C31H16Br2N9 (P-1), at 1.5 GPa | PET-OMAD-S+D3(BJ) (machine-learned potential) (remark: doubtful: the cell isn't fully relaxed; without LO-TO splitting) | highest zone-center phonon frequency: 3151 cm⁻¹
Cd6Ni (R-3) | HSE12s (remark: without LO-TO splitting) | highest zone-center phonon frequency: 146 cm⁻¹
TiNbRu4Co2 (Pmm2) | SevenNet-0 (machine-learned potential) (remark: without LO-TO splitting) | highest zone-center phonon frequency: 201 cm⁻¹
Zn2CdBe4STe6 (Cm) | PET-MAD-S 1.6 (machine-learned potential) (remark: without LO-TO splitting) | highest zone-center phonon frequency: 508 cm⁻¹
Fe2CoNi (P-6m2) | EAM (force field) (remark: without LO-TO splitting) | highest zone-center phonon frequency: 295 cm⁻¹
Pt4NiCu5 (C2/m) | SevenNet-l3i5 (machine-learned potential) (remark: without LO-TO splitting) | highest zone-center phonon frequency: 219 cm⁻¹
CdMnSi (P4/nmm) | PBEsol (remark: not the ground state; without LO-TO splitting) | highest zone-center phonon frequency: 355 cm⁻¹
Co6CuAu (P2/m) | EAM (force field) (remark: without LO-TO splitting) | highest zone-center phonon frequency: 289 cm⁻¹
La2CoN3 (Immm) | MACE-MPA-0 (machine-learned potential) (remark: without LO-TO splitting) | highest zone-center phonon frequency: 455 cm⁻¹
SrPt2B2 (Fddd) | PET-OMat-S (machine-learned potential) (remark: without LO-TO splitting) | highest zone-center phonon frequency: 672 cm⁻¹
CsNaLiNiO2 (I-4m2) | r2SCAN (remark: without LO-TO splitting) | highest zone-center phonon frequency: 620 cm⁻¹
C9Si7 (P3m1) | SevenNet-l3i5 (machine-learned potential) (remark: without LO-TO splitting) | highest zone-center phonon frequency: 1102 cm⁻¹
Sr2CaSn3O9 (Pm) | MACE-MPA-0 (machine-learned potential) (remark: without LO-TO splitting) | highest zone-center phonon frequency: 691 cm⁻¹
MoPtCo (P21/m) | MACE-MPA-0 (machine-learned potential) (remark: without LO-TO splitting) | highest zone-center phonon frequency: 197 cm⁻¹
MgBe3Se4 (P-43m) | PBEsol (remark: without LO-TO splitting) | highest zone-center phonon frequency: 540 cm⁻¹
YAgCuGa (F-43m) | PET-OMat-S (machine-learned potential) (remark: without LO-TO splitting) | highest zone-center phonon frequency: 178 cm⁻¹
Sr3PbTi2O9 (P-3m1) | PBEsol (remark: without LO-TO splitting) | highest zone-center phonon frequency: 799 cm⁻¹
Au5PbGe (P4/mmm) | HSEsol (remark: without LO-TO splitting) | highest zone-center phonon frequency: 175 cm⁻¹
Zr2WC2 (P4/mbm) | HSE12s (remark: without LO-TO splitting) | highest zone-center phonon frequency: 577 cm⁻¹
ScCuOTe (R-3m) | SevenNet-0 (machine-learned potential) (remark: without LO-TO splitting) | highest zone-center phonon frequency: 498 cm⁻¹
CaLaCu2Si4 (Amm2) | PET-OMat-S (machine-learned potential) (remark: without LO-TO splitting) | highest zone-center phonon frequency: 395 cm⁻¹
tetragonal CHN (I4mm), at a pressure of 0.5 GPa | PET-OMAD-S+D3(BJ) (machine-learned potential) (remark: without LO-TO splitting) | highest zone-center phonon frequency: 3012 cm⁻¹
CeNi3B2 (P6/mmm) | PET-OMat-S (machine-learned potential) (remark: without LO-TO splitting) | highest zone-center phonon frequency: 500 cm⁻¹
TiMo2Mn (F-43m) | PET-OMat-S (machine-learned potential) (remark: without LO-TO splitting) | highest zone-center phonon frequency: 276 cm⁻¹